TaMo3S8, 2D sheet | DFT-LDA (remark: doubtful: it includes the strain energy of another functional's geometry) | energy of mixing from MoS2 and TaS2 as such sheets 21.36 meV/atom
Ta3MoS8, 2D sheet | DFT (PBEsol) (remark: doubtful: the cell and its end members may not have kept one structure) | energy of mixing from MoS2 and TaS2 as such sheets 9.928 meV/atom